Task: estimate the TPSS result for rock-salt silver fluoride.
Answer: ⟨v_F⟩ 2.160 10⁵ m/s

Task: estimate the WC result for PbBi3 (space group Cm) (remark: doubtful).
Answer: ⟨v_F⟩ 7.538 10⁵ m/s

Q: What does RPBE give for AlAuFeMn (space group F-43m)?
A: The ⟨v_F⟩ is 4.793 10⁵ m/s and the largest local magnetic moment (spin contribution) is 3.276 μB.

Task: estimate the RPBE result for Cu3Al (space group Pmm2) (on the lattice of NiCu3) (remark: doubtful).
Answer: ⟨v_F⟩ 8.112 10⁵ m/s

Q: What does LAK give for CsCl-type PdMg (space group Pm-3m) (remark: doubtful)?
A: The ⟨v_F⟩ is 6.402 10⁵ m/s.

Task: estimate the r²SCAN+rVV10 result for Nb2CN (space group P4/mmm) (+3% shear strain between [001] and [110]).
Answer: ⟨v_F⟩ 7.951 10⁵ m/s

Task: estimate the PBE+D3(BJ) result for PbBeN2 (space group P-6m2).
Answer: ⟨v_F⟩ 2.207 10⁵ m/s

Q: What does r2SCAN meta-GGA give for zirconium nitride (ZrN) (space group P63/mmc) (+0.8% biaxial strain in the (0001) plane) (remark: doubtful)?
A: The ⟨v_F⟩ is 4.641 10⁵ m/s.

Task: estimate the DFT (PBEsol) result for Ni2NbHf (space group P4/mmm).
Answer: ⟨v_F⟩ 3.135 10⁵ m/s

Task: estimate the DFT (PBEsol) result for Zn3Au (space group Pm-3m) (on the lattice of AuCu3).
Answer: ⟨v_F⟩ 13.86 10⁵ m/s

Q: What does DFT (PBEsol) give for PdSrO2 (space group P4/mmm)?
A: The ⟨v_F⟩ is 2.569 10⁵ m/s, the modulus of rigidity (Hill average) is 61.19 GPa, the Young's modulus E in the Hill approximation is 157.3 GPa, the elastic constant C11 is 295.0 GPa, the elastic constant C12 is 139.4 GPa and the elastic constant C13 is 50.71 GPa.

Q: What does r2SCAN meta-GGA give for PtMo3 (space group Pm-3m) (remark: doubtful)?
A: The ⟨v_F⟩ is 6.434 10⁵ m/s.